Calculated properties

Within DFT-r2SCAN, KWSbO6 (space group P1) is found to have a magnetic moment of 0.00 μ_B/atom.